r²SCAN gives Cu2WO6 (Fddd) a ρ_calc of 6.50 g/cc, an energy above the convex hull of competing phases of 208 meV/atom and a cohesive energy of 4.81 eV per atom. r²SCAN+U gives Mg7MnV6O14 (R-3) a ρ_calc of 4.60 g/cc and an energy above the convex hull of competing phases of 13 meV/atom. r²SCAN gives K5Ga2O5(NO3) (P-62c) a ρ_calc of 3.06 g/cc, an energy above the convex hull of competing phases of 42 meV/atom and a cohesive energy of 3.92 eV per atom. r²SCAN+rVV10 gives alpha-nickel(II) sulfide (P6_3/mmc) a ρ_calc of 5.43 g/cc and a cohesive energy of 4.50 eV per atom. As measured, it has a density of 5.5 g/cm³ (NiAs type). As measured, NiS (phase not stated) has a cohesive energy of 797 kJ/mol (heats of formation). r²SCAN predicts that W3Ge2 (P2_1/m) (no spin) has a ρ_calc of 12.53 g/cc, a cohesive energy of 6.17 eV per atom and a density of states at the Fermi level of 0.328 per eV per atom. r²SCAN+U+rVV10 predicts that TiO2(N2O4) (P-1) has a ρ_calc of 2.55 g/cc and an energy above the convex hull of competing phases of 44 meV/atom. r²SCAN+rVV10 predicts that NiCoTe3 (C2/m) (no spin) has a ρ_calc of 7.58 g/cc, a cohesive energy of 3.69 eV per atom and a density of states at the Fermi level of 0.437 per eV per atom. r²SCAN+U gives CoGaNbO6 (P-1) a ρ_calc of 5.94 g/cc and an energy above the convex hull of competing phases of 73 meV/atom. r²SCAN predicts that Co13Ni10B6 (Fm-3m) has a ρ_calc of 8.44 g/cc, an energy above the convex hull of competing phases of 57 meV/atom, a cohesive energy of 5.12 eV per atom and a density of states at the Fermi level of 0.76 per eV per atom. r²SCAN+rVV10 gives RuTaO5 (P-1) a ρ_calc of 7.59 g/cc, an energy above the convex hull of competing phases of 58 meV/atom and a cohesive energy of 6.23 eV per atom. r²SCAN predicts that Co3B2 (Pmmn) has a ρ_calc of 7.93 g/cc, an energy above the convex hull of competing phases of 27 meV/atom, a cohesive energy of 5.51 eV per atom and a density of states at the Fermi level of 0.43 per eV per atom. r²SCAN gives W7Si3 (I422) a ρ_calc of 15.50 g/cc, an energy above the convex hull of competing phases of 95 meV/atom, a cohesive energy of 7.03 eV per atom and a density of states at the Fermi level of 0.56 per eV per atom.